When Sn3As2P in I4/mmm is calculated with r2SCAN, the reflectivity at 450 nm is 73 %, the reflectivity at 550 nm is 75 %, the reflectivity at 633 nm is 70 % and the reflectivity at 650 nm is 68 %.
We ran r2SCAN on orthorhombic ZnAg3Ba2 in Fmmm, no. 69 and found that its reflectivity at 450 nm is 61 %, its reflectivity at 550 nm is 62 %, its reflectivity at 633 nm is 64 % and its reflectivity at 650 nm is 64 %.
When monoclinic CuPd4Sc in C2/m, no. 12 is calculated with r2SCAN, the reflectivity at 450 nm is 55 %, the reflectivity at 550 nm is 56 %, the reflectivity at 633 nm is 57 % and the reflectivity at 650 nm is 57 %.
When orthorhombic IrCo in Pmmn, no. 59 is calculated with r2SCAN, the reflectivity at 450 nm is 66 %, the reflectivity at 550 nm is 68 %, the reflectivity at 633 nm is 67 % and the reflectivity at 650 nm is 68 %.
We ran r2SCAN on monoclinic Pt5Y2B in Cm, no. 8 and found that its reflectivity at 450 nm is 50 %, its reflectivity at 550 nm is 54 %, its reflectivity at 633 nm is 55 % and its reflectivity at 650 nm is 55 %.
When Ca2Ni3IrGe4 in P-4m2 is calculated with r2SCAN, the reflectivity at 450 nm is 46 %, the reflectivity at 550 nm is 57 %, the reflectivity at 633 nm is 60 % and the reflectivity at 650 nm is 61 %.
We ran r2SCAN on monoclinic V4Sc2Si3C3 in C2/c, no. 15 and found that its reflectivity at 450 nm is 45 %, its reflectivity at 550 nm is 46 %, its reflectivity at 633 nm is 51 % and its reflectivity at 650 nm is 51 %.
We ran r2SCAN on Ni3PdGe4 in Pm and found that its reflectivity at 450 nm is 50 %, its reflectivity at 550 nm is 55 %, its reflectivity at 633 nm is 56 % and its reflectivity at 650 nm is 56 %.
We ran r2SCAN on rhombohedral Pd3Mg2P in R-3m, no. 166 and found that its reflectivity at 450 nm is 50 %, its reflectivity at 550 nm is 57 %, its reflectivity at 633 nm is 61 % and its reflectivity at 650 nm is 62 %.
When SrMgZn in P4/nmm is calculated with r2SCAN, the reflectivity at 450 nm is 57 %, the reflectivity at 550 nm is 70 %, the reflectivity at 633 nm is 71 % and the reflectivity at 650 nm is 73 %.
We ran r2SCAN on monoclinic ZnRh2Y2 in C2/c, no. 15 and found that its reflectivity at 450 nm is 51 %, its reflectivity at 550 nm is 50 %, its reflectivity at 633 nm is 51 % and its reflectivity at 650 nm is 51 %.
We ran r2SCAN on orthorhombic Ni4SmSi in Cmmm, no. 65 and found that its reflectivity at 450 nm is 53 %, its reflectivity at 550 nm is 60 %, its reflectivity at 633 nm is 63 % and its reflectivity at 650 nm is 64 %.
When orthorhombic Sn2AuLa5 in Pbam, no. 55 is calculated with r2SCAN, the reflectivity at 450 nm is 46 %, the reflectivity at 550 nm is 49 %, the reflectivity at 633 nm is 52 % and the reflectivity at 650 nm is 52 %.
We ran r2SCAN on YPdAl in Pnma and found that its reflectivity at 450 nm is 53 %, its reflectivity at 550 nm is 56 %, its reflectivity at 633 nm is 58 % and its reflectivity at 650 nm is 58 %.
We ran r2SCAN on SrLa2MgCo in P4/mmm and found that its reflectivity at 450 nm is 53 %, its reflectivity at 550 nm is 53 %, its reflectivity at 633 nm is 56 % and its reflectivity at 650 nm is 57 %.
We ran r2SCAN on tetragonal ZrGeAs in P4/nmm, no. 129 and found that its reflectivity at 450 nm is 47 %, its reflectivity at 550 nm is 50 %, its reflectivity at 633 nm is 45 % and its reflectivity at 650 nm is 45 %.